First-principles data

crystal, system, method, remark, result
reaction Al(CH3CH(CH2)CH3)2(iPr-amd)* → Al(CH3CH(CH2)CH3)(iPr-amd)* + CH3CH(CH2)CH3* on Al/Co-terminated CoAl(110), "iPr-amd: N,N'-diisopropylacetamidinate", optB88-vdW//rev-vdW-DF2, the same calculation in rev-vdW-DF2 missed its lab check; further bonds break past the saddle, activation energy from the adsorbed reactant 0.10 eV; apparent activation energy relative to the gas-phase reactant -1.35 eV
reaction Ru(chd)(CO)3* → Ru(CO)3* + chd* on Ru(0001), "chd: 1,3-cyclohexadiene", r2SCAN+rVV10//rev-vdW-DF2, "the same calculation in rev-vdW-DF2 missed its lab check; only an estimate, as no saddle converged", activation energy from the adsorbed reactant 1.54 eV; apparent activation energy relative to the gas-phase reactant -2.85 eV
Mo(111): cyclo[C(CH2CH3)CH2CH2CHCHCH]* → cyclo[C(CH2CH3)CH2CHCHCHCH]* + H*, -, RPBE//rev-vdW-DF2, -, activation energy from the adsorbed reactant 0.40 eV; apparent activation energy relative to the gas-phase reactant -0.35 eV
reaction Ir(EtCp)(cod)* → Ir(cod)* + (EtCp)* on Ir(111) precovered with 0.6 (EtCp) per nm², "1.61 nm² cell, cod: 1,5-cyclooctadiene", rev-vdW-DF2, "this method missed its lab check on clean surfaces' barriers; a lower path, on which other bonds change too, may exist; the saddle is mainly another motion than the bond's breaking", activation energy from the adsorbed reactant 1.19 eV
SiH2N(CH3)2_ads → N(CH3)2_ads + SiH2_ads step on the Ru/Si-terminated surface of CsCl-type RuSi(110), -, optB88-vdW//rev-vdW-DF2, the same calculation in rev-vdW-DF2 missed its lab check; the saddle has no imaginary mode on a rigid slab, activation energy from the adsorbed reactant 1.11 eV
MoO(NH)(OH)Cl2* → MoO(NH)(OH)Cl* + Cl* on the Mo/N-terminated β-Mo2N(001) surface, -, rev-vdW-DF2, this method missed its lab check, activation energy from the adsorbed reactant 0.07 eV
the reaction Ir(EtCp)(cod)* → Ir(cyclo[C(CHCH3)CHCHCHCH])(cod)* + H* on Al/Ir-terminated IrAl(110), "cod: 1,5-cyclooctadiene", optB88-vdW//rev-vdW-DF2, the same calculation in rev-vdW-DF2 missed its lab check, activation energy from the adsorbed reactant 0.92 eV; apparent activation energy relative to the gas-phase reactant -0.22 eV
the reaction CH3CHCH* → CH3CCH* + H* on Si-terminated tetragonal MoSi2(112), -, RPBE//rev-vdW-DF2, the surface itself rearranges; the saddle is mainly another motion than the bond's breaking, activation energy from the adsorbed reactant 1.92 eV
"H transfer to the surface, SiHOC(CH3)(CHC(CH3)(O))* → SiOC(CH3)(CHC(CH3)(O))* + H*, on Rh(211)", -, RPBE//rev-vdW-DF2, a bond is so stretched that an adsorbate may be little more than its pieces, activation energy from the adsorbed reactant 0.00 eV
the reaction cyclo[C(CH2CH3)(SiI3)CHCHCHCH]* → (EtCp)* + SiI3* on Ni/Si-terminated NiSi(111), -, rev-vdW-DF2, this method missed its lab check; the saddle is mainly another motion than the bond's breaking; further bonds break past the saddle, activation energy from the adsorbed reactant 0.76 eV; apparent activation energy relative to the gas-phase reactant -1.12 eV
CHNH* dissociation into CH* and NH* on Ni(111), -, r2SCAN+rVV10//rev-vdW-DF2, the same calculation in rev-vdW-DF2 missed its lab check, activation energy from the adsorbed reactant 0.90 eV
surface reaction CH3NC_ads → CH2NC_ads + H_ads on single-crystal Cu(111), -, rev-vdW-DF2, this method missed its lab check, activation energy from the adsorbed reactant 1.46 eV